Q: What does GFN1-xTB (tight binding) give for monoclinic Al1 Ga3 In2 P6 (Cm, no. 8)?
A: The volume is 23.9 Å³ per atom.

Q: What does MS1 give for orthorhombic ordered Na0.5Li0.5HSe (Pnn2, no. 34)?
A: The volume is 22.5 Å³ per atom.

Q: What does MEAM (force field) give for orthorhombic Co3 Fe2 Mn1 (Cmmm, no. 65)?
A: The volume is 11.4 Å³ per atom.

Task: estimate the DFT (PBEsol) result for monoclinic ordered Zn0.5Hg0.5S0.25Te0.75 (Cm, no. 8).
Answer: volume 28.9 Å³ per atom